First-principles data

monoclinic CuPt<sub>2</sub>S<sub>4</sub> in P2/m, (010) slab, outermost layer Pt, subsurface 2 S, from the bulk band edges
functional: HSE06 hybrid DFT
IP: 5.61 eV